First-principles data

When the complex formed by a substitutional magnesium impurity at the aluminum site and interstitial hydrogen in theta-Al2O3 (C2/m, monoclinic) (charge +1, spin 1/2, on the Al site with 6 O at a mean 1.93 Å, about C1 symmetry, nucleus: Al with 4 O at 1.73 to 1.83 Å, 1.83 Å from the atom with the most spin) is calculated with HSE (remark: HSE06, which gave the structure, may spread the hole too far), the quadrupole coupling eQVzz/h of ²⁷Al is 10.1 MHz, the field-gradient asymmetry η is 0.36, the net spin on the atom (in its Voronoi cell) is -0.003 electrons, the net s spin on the atom (in its PAW sphere) is -0.003 electrons, the net p spin on the atom (in its PAW sphere) is -0.005 electrons and the net d spin on the atom (in its PAW sphere) is 0.001 electrons.
We ran rev-vdW-DF2 on a 5-atom Co cluster on β-Si3N4(10-10) with 4.5 NH2 and 4.5 NH per nm² (unreacted with the surface) (remark: the same calculation in r2SCAN+rVV10 missed its lab check; may include a change of the surface itself; rests on an intact structure that is metastable against reacting with the surface; the flat form isn't level) and found that its energy of the heaped or upright form less the flat-lying form is -1.12 eV.
When an O atom (bonded to 2 In and 1 Ga; 3.18 Å from the defect) at interstitial H (charge +1; as a hydroxyl; nearest metals Zn at 2.2 Å, In at 2.4 Å, In at 2.6 Å, Ga at 2.6 Å and In at 2.9 Å) in amorphous In-Ga-Zn oxide (In:Ga:Zn = 3:1:1) is calculated with HSE06 on r²SCAN geometries (remark: such values missed their lab check; a learned potential made the glass), the quadrupole coupling C_Q of ¹⁷O is 6.00 MHz.
We ran ωB97X-D3(BJ) on gaseous Si(OMe)3(dmp) (name: (3-dimethylaminopropyl)trimethoxysilane) and found that its Hirshfeld charge on the Si atom is 0.50 e, its least positive Hirshfeld charge on one methoxo ligand is -0.18 e, its most positive Hirshfeld charge on one methoxo ligand is -0.15 e and its Hirshfeld charge on the 3-dimethylaminopropyl ligand is -0.02 e.
We ran r²SCAN on the complex formed by a substitutional aluminum atom and a substitutional sulfur atom in Si (net magnetization 0 μB (q = +1), 1 μB (q = 0)) (remark: such values missed their lab check) and found that its relaxation energy (charge +1, from the geometry of charge 0) is 0.18 eV, its Huang Rhys factor (charge +1, from the geometry of charge 0) is 6.6, its effective phonon energy (charge +1, along the +1/0 configuration coordinate) is 27 meV, its relaxation energy (charge 0, from the geometry of charge +1) is 0.03 eV, its Huang Rhys factor (charge 0, from the geometry of charge +1) is 2.4 and its effective phonon energy (charge 0, along the +1/0 configuration coordinate) is 14 meV.
When an ordered monolayer of the thiol C18H38S (R-SH → RS* + ½ H2, R = octadecyl) on bare Co(0001) surface (4.76 molecules/nm², 1 per cell) is calculated with r²SCAN+rVV10 on rev-vdW-DF2 geometries (remark: not checked against measurements; uncertain by about 0.2 μB), the change in the ferromagnetic slab's spin moment on coating is 0.0 μB per molecule.
We ran r²SCAN on an O atom (bonded to 1 In, 1 Ga and 1 Zn; 3.83 Å from the defect) at an O vacancy with one H 3.4 Å away (charge -1; as H on metal; the missing O was bonded to 2 In, 1 Ga and 1 Zn; the metals nearest to the vacant site are In at 1.5 Å, In at 1.8 Å, In at 2.6 Å, In at 2.8 Å and Ga at 3.4 Å) in amorphous InGaZnO_x (In/Ga/Zn molar ratio 2/3/1) (remark: not checked against measurements; a learned potential made the glass; metals trap two of the electrons, and in HSE06 such forms are almost never as stable as charge +1; without the cell's charged background, about 0.2 eV higher per unit of positive charge; with the core hole its sign may differ) and found that its initial-state O 1s binding-energy shift (relative to its element's mean in the defect-free film) is -0.03 eV and its initial-state O 1s binding-energy shift (relative to the same atom without the defect) is -0.20 eV.
We ran HSE on the complex formed by a substitutional scandium impurity at the aluminum site and an aluminum vacancy defect in AlN (charge -1, spin 1, about Cs symmetry, nucleus: Al with 4 N at 1.87 to 1.89 Å, 1.87 Å from the atom with the most spin, mean of 2 alike) and found that its quadrupole coupling eQVzz/h of ²⁷Al is 3.09 MHz, its field-gradient asymmetry η is 0.69, its net spin on the atom (in its Voronoi cell) is -0.001 electrons, its net s spin on the atom (in its PAW sphere) is -0.003 electrons, its net p spin on the atom (in its PAW sphere) is -0.005 electrons and its net d spin on the atom (in its PAW sphere) is 0.004 electrons.
When HCN adsorbed on N-precovered (2.0 nm⁻²) Si-terminated NbSi2(10-12) (cell cross-section 1.53 nm^2) is calculated with r²SCAN+rVV10//rev-vdW-DF2 (remark: the same calculation in rev-vdW-DF2 missed its lab check on clean surfaces; the surface itself rearranges; the search may have missed a lower arrangement of the layer), the adsorption energy (negative if bound) is -2.14 eV and the change in adsorption energy from the clean surface (positive if weaker) is 0.17 eV.
When F interstitial at the Si-core 90° Shockley partial dislocation in SiC (F-43m, cubic) (Burgers vector 1/6⟨112⟩, line along ⟨110⟩, glide plane (111), core structure: glide set, with the double-period reconstruction, one defect per 12.3 Å of line) is calculated with r²SCAN (remark: not checked against measurements), the transition level above the bulk valence band (+1/-1, at the core) is 1.66 eV and the transition level above the bulk valence band (+1/-1, in the bulk) is 0.71 eV.
We ran r²SCAN on a Ru atom (bonded to 9 Ru at 2.55 to 2.76 Å; in the electrode's outer plane) in a stack of Ru(0001)/a-Al2O3/Ru(0001) (remark: one small model of the interface; the stack has a lower, rebuilt form) and found that its Bader charge of Ru (ground state) is -0.03 e.
We ran r²SCAN+rVV10//rev-vdW-DF2 on Al(CH3)3 adsorbed on Al/Sc-terminated Al3Sc(111) precovered with 7.7 Br per nm² (1.16 nm² cell) (remark: the same calculation in rev-vdW-DF2 missed its lab check on clean surfaces; it binds differently on the clean surface) and found that its change in adsorption energy from the clean surface (positive if weaker) is 0.66 eV.
We ran DFT-LDA on GaN, layered hexagonal, buckling suppressed by constraint, cation-site dopants Be (12.5%) and Hf (12.5%) (fully relaxed Ga36Be6Hf6N48 supercell, one special quasi-random structure) (remark: the same calculation in HSE06 missed its lab check) and found that its calculated band gap (counting any defect levels) is 1.44 eV.
We ran rev-vdW-DF2 on SiH3SiHSiH3* on Ni/Si-terminated NiSi(111) bearing 1.9 pre-adsorbed N,N′-dimethylacetamidinate (Me-amd) ligands per nm² (1.54 nm² cell, Me-amd: N,N'-dimethylacetamidinate) (remark: this method missed its lab check on clean surfaces; the layer rearranges into a higher form than its reference, and a lower one may exist; the search may have missed a lower arrangement of the layer; the clean surface's cell may differ in width) and found that its change in adsorption energy from the clean surface (positive if weaker) is 0.18 eV.
We ran ωB97X-D3(BJ) on the transition state of the gas-phase oxidative addition Ru(Me-amd)2(CO) + SiH2Cl2 → Ru(Me-amd)2(SiH2Cl)Cl(CO) (singlet path; Me-amd: N,N'-dimethylacetamidinate) and found that its magnitude of the imaginary frequency is 69 cm-1 and its total Hirshfeld charge on the first reactant's atoms is 0.18 e.
When PtSi (Pnma, orthorhombic) (MnP prototype, b < a < c setting, [010] tensile loading, other stresses relaxed to zero) is calculated with GGA-PBEsol (remark: not checked against measurements; in r2SCAN the structure is unstable, or nearly so, even before it's strained; earlier instabilities weren't tested), the engineering tensile strain at the peak stress is 14.2 %.
When cation-codoped polar orthorhombic ZrO2 containing Y (6.25% of cation sites) and V (6.25% of cation sites) (zero pressure, single Zr28Y2V2O64 SQS realization, uniform (no nucleation or domain walls) switching via Pbcm with through-plane O displacement past the cations) is calculated with r²SCAN+rVV10, the volume per cation site (at the transition state) is 33.01 Å³ and the calculated band gap (at the transition state) is 2.14 eV.
We ran PBEsol on r²SCAN geometries on P_i in amorphous W64B20N16 (relaxed from the largest voids, site-averaged) (remark: the same calculation in r2SCAN missed its lab check; a learned potential made the glass; other atoms move most in some hops; single hops understate the barrier to diffusion) and found that its barrier of the easiest single hop is 1.81 eV and its solution energy at the easiest hop's saddle (against bulk P) is 1.40 eV.
We ran GGA-PBEsol on a single adsorbed cobalt atom on (0001)-oriented titanium strained 3% in biaxial tension (remark: the same calculation in r2SCAN+rVV10 missed its lab check on metal adatoms; the adatom is metastable, as it's lower once it enters or rearranges the surface; functionals disagree on its spin) and found that its adsorption energy from the free atom (negative if bound) is -5.741 eV.
We ran rev-vdW-DF2//r²SCAN+rVV10 on the reaction Al(CO)2* + 3 F* → Al vacancy + AlF3(CO)2(g) at a top Al atom (originally bonded to 6 F) on α-AlF3(01-12) at its sixfold site (1.92 nm² cell) (remark: not checked against measurements; a state may be metastable) and found that its desorption energy of the etch product is 2.38 eV.
We ran r²SCAN on HSE06 geometries on the complex formed by a substitutional aluminum impurity at the titanium site and interstitial hydrogen in rutile TiO2 (charge +1, spin 1/2, about C1 symmetry, nucleus: O with 3 Ti at 1.90 to 2.12 Å, 2.73 Å from the atom with the most spin) and found that its net spin on the atom (in its Voronoi cell) is 0.036 electrons.
We ran DFT-LDA on polar orthorhombic (Pca21) Hf0.5Zr0.5O2 with Mg on 3.12% of the cation sites and W on 3.12% of the cation sites (stress-free, one quasi-random Hf15Zr15MgWO64 cell, uniform polarization reversal with oxygen crossing the cation planes, through Pbcm) (remark: not checked against measurements) and found that its switching barrier is 145.6 meV per formula unit, its energy of the reversed state relative to the start, with the dopants left in place is 0.0 meV per formula unit and its spontaneous polarization (half the charge switched along c) is 67.7 μC/cm².
When the gas-phase ion-pair formation e⁻ + MgCp(SiH3) → MgCp⁺ + SiH3⁻ + e⁻ is calculated with ωB97M-V//ωB97X-D3(BJ) (remark: not checked against measurements), the thermochemical threshold energy at 0 K is 7.73 eV.
When a Ga atom (bonded to 3 N at 1.87 to 1.89 Å; 6.6 Å from the defect's centre; 1.0 Å into the GaN from the interface at the Ga face (0001) of GaN) at an O vacancy with added H (charge +3; 1.6 Å into the amorphous SiO2 from the interface at the Ga face (0001) of GaN) in a stack of SiO2 on polar-face GaN is calculated with HSE06 ΔSCF (remark: atoms' shifts narrowly missed their lab check; one small model of the interface; atoms move off their sites; the passivant doesn't stay bonded at the defect), the core-level Ga 2p binding-energy shift (relative to the same atom without the defect) is 1.21 eV.